[r2SCAN meta-GGA] La₂Mn₃Cu₉P₇ (P6̄): unscreened Drude plasma energy = 1.09 eV, lowest bare plasma energy over all polarisations = 0.74 eV, energy of the lowest plasmon mode = 16.53 eV, solar absorptivity of the opaque material = 51 %, T_lum (film thickness 10 nm) = 20 %, spectral width of the indefinite-permittivity range = 0.00 eV
[r2SCAN meta-GGA] RbSbBrF3 (P-1): ∂Eg/∂p = -5.3 meV/GPa, theoretical volumetric deformation potential of the energy gap = 0.09 eV, theoretical rate of change of the minimum vertical gap with the natural logarithm of volume = 0.08 eV, bulk modulus −V(∂P/∂V) = 17.0 GPa
[r2SCAN meta-GGA] Rh₃Ga (Pmmn): free-carrier plasma frequency = 3.27 eV, RMS Fermi velocity = 2.66 ×10⁵ m/s, ρ·λ = 14.0 ×10⁻¹⁶ Ω m², lowest plasma frequency ωp = 2.60 eV, largest principal value of ωp = 3.73 eV, figure of merit ρλ along the optimal transport axis = 11.3 ×10⁻¹⁶ Ω m²
[r2SCAN meta-GGA] DyReB4 (Pbam): ρλ along the worst axis = 43.4 ×10⁻¹⁶ Ω m²
[r2SCAN meta-GGA] YAu₂Al₄ (Pnma): theoretical energy gap including spin-orbit interaction = 0.00 eV
[r2SCAN meta-GGA] Zr₃Mo (Imm2): real part of the dielectric function at 633 nm = 0.90, dielectric loss factor ε″ at 633 nm wavelength = 21
[r2SCAN meta-GGA] CaAg₈ (I4/mmm): theoretical bandgap = 0.00 eV
[r2SCAN meta-GGA] Y₃Rh₈Zn (R3m): nearest-neighbour Rh–Rh distance = 2.59 angstrom, Rh–Zn nearest-neighbor distance = 2.86 angstrom, Y–Rh nearest-neighbor distance = 2.95 angstrom